DFT results

Ba1 Cs2 Nb2 O7 [Fmm2, no. 42]; DFT (r2SCAN); minimum VB1–VB2 splitting over states near the VBM: 0.01 eV; energy separation between the VBM and the opposite-spin valence band edge: 0.00 eV
TbOBr [R-3m]; DFT (r2SCAN); minimum VB1–VB2 splitting over states near the VBM: 0.05 eV; hole effective mass in the lightest direction: 0.38 m_e; hole effective mass in the heaviest direction: 7.02 m_e; energy separation between the VBM and the opposite-spin valence band edge: 0.00 eV; VB1–VB2 splitting at the VBM: 0.13 eV
O8 Rb2 W1 [P21/c, no. 14]; r²SCAN+rVV10; minimum VB1–VB2 splitting over states near the VBM: 0.00 eV; hole effective mass in the lightest direction: 17.93 m_e; hole effective mass in the heaviest direction: 25.55 m_e; energy separation between the VBM and the opposite-spin valence band edge: 0.00 eV; VB1–VB2 splitting at the VBM: 0.11 eV
actinium trihydride [Fm-3m, no. 225]; DFT (r2SCAN) (remark: or more); minimum VB1–VB2 splitting over states near the VBM: 3.00 eV; VB1–VB2 splitting at the VBM: 3.00 eV
rubidium tetraperoxomolybdate(VI) [P21/c, no. 14]; r²SCAN+rVV10; minimum VB1–VB2 splitting over states near the VBM: 0.00 eV; hole effective mass in the lightest direction: 17.91 m_e; hole effective mass in the heaviest direction: 28.88 m_e; energy separation between the VBM and the opposite-spin valence band edge: 0.00 eV; VB1–VB2 splitting at the VBM: 0.11 eV
K2TiSi3O9 [P63/m]; r²SCAN+rVV10; minimum VB1–VB2 splitting over states near the VBM: 0.00 eV; hole effective mass in the lightest direction: 2.79 m_e; hole effective mass in the heaviest direction: 6.42 m_e; energy separation between the VBM and the opposite-spin valence band edge: 0.00 eV; VB1–VB2 splitting at the VBM: 0.11 eV
Bi5 Na1 O18 Ta4 [Cm, no. 8]; r²SCAN+rVV10; minimum VB1–VB2 splitting over states near the VBM: 0.11 eV; hole effective mass in the lightest direction: 1.86 m_e; hole effective mass in the heaviest direction: 33.47 m_e; energy separation between the VBM and the opposite-spin valence band edge: 0.00 eV; VB1–VB2 splitting at the VBM: 0.20 eV